Calculated properties

Sr4Rh2TiO9 (space group P321, #150); r²SCAN; energy separation ΔE to the next valence band: 0.00 eV
C10H8ClN3O4 (space group P21, #4); r²SCAN+rVV10; energy separation ΔE to the next valence band: 0.00 eV
Na2Ba2SrAl4F20 (space group P21/c, #14); r²SCAN; energy separation ΔE to the next valence band: 0.00 eV
AgScSe2 (space group P-421m); r²SCAN; energy separation ΔE to the next valence band: 0.54 eV
CsNa2SbO4 (space group I-42m, #121); r²SCAN; energy separation ΔE to the next valence band: 0.00 eV
K2LiCdBr5 (space group Cmc21); r²SCAN+rVV10; energy separation ΔE to the next valence band: 0.00 eV
C7H5N3O2 (space group P-1, #2); r²SCAN+rVV10; energy separation ΔE to the next valence band: 0.04 eV
C20H24N2O10 (space group P-1, #2); r²SCAN+rVV10; energy separation ΔE to the next valence band: 0.41 eV
Cs2CuAsO4 (space group P21/m); r²SCAN; energy separation ΔE to the next valence band: 0.30 eV
HfF4·3H2O (space group P21/c, #14); r²SCAN+rVV10; energy separation ΔE to the next valence band: 0.00 eV
K2SrSnTe4 (space group I-42m, #121); r²SCAN+rVV10; energy separation ΔE to the next valence band: 0.06 eV
C15H17NO2S (space group P-1, #2); r²SCAN+rVV10; energy separation ΔE to the next valence band: 0.01 eV
RbCeBr5 (space group C2/c); r²SCAN+rVV10; energy separation ΔE to the next valence band: 0.00 eV
YOF (space group Pbca); r²SCAN; energy separation ΔE to the next valence band: 0.00 eV
C12H8Br2N2O2Os (space group Pc, #7); r²SCAN+rVV10; energy separation ΔE to the next valence band: 0.05 eV
RbNa2TlI4 (space group P2/m); r²SCAN+rVV10; energy separation ΔE to the next valence band: 0.49 eV
C14H13N3O8 (space group P-1, #2); r²SCAN+rVV10; energy separation ΔE to the next valence band: 0.07 eV
KPrTe4 (space group P4/nbm, #125); r²SCAN+rVV10; energy separation ΔE to the next valence band: 0.68 eV
BiMgF5 (space group C2/c); r²SCAN; energy separation ΔE to the next valence band: 0.24 eV
Li2Tl2MgF6 (space group R-3m, #166); r²SCAN; energy separation ΔE to the next valence band: 0.01 eV
Li2RaP2 (space group I4/mmm, #139); r²SCAN; energy separation ΔE to the next valence band: 0.00 eV
Cs2PtTeSe (space group Imm2, #44); r²SCAN+rVV10; energy separation ΔE to the next valence band: 0.55 eV
C10H6N4O4 (space group P21/c, #14); r²SCAN+rVV10; energy separation ΔE to the next valence band: 0.00 eV
Ga2Mo3O12 (gallium(III) molybdate) (space group Pbcn, #60); r²SCAN; energy separation ΔE to the next valence band: 0.00 eV